HSE06-D3(BJ)//r²SCAN+rVV10 run on H-covered GaP(001)-2×2, reaction GaCl(g) → GaCl* (adsorption of a growth species), one H on each dimer, 1.18 nm² cell (remark: its k-points omit Γ, so the gap may be too wide) finished: calculated gap of the thin slab with its surface states (before adsorption) = 2.46 eV, highest occupied level of the slab (before adsorption, relative to vacuum) = -5.35 eV, lowest unoccupied level of the slab (before adsorption, relative to vacuum) = -2.90 eV, calculated gap of the thin slab with its surface states (with the molecule adsorbed) = 2.43 eV, highest occupied level of the slab (with the molecule adsorbed, relative to vacuum) = -5.44 eV, lowest unoccupied level of the slab (with the molecule adsorbed, relative to vacuum) = -3.01 eV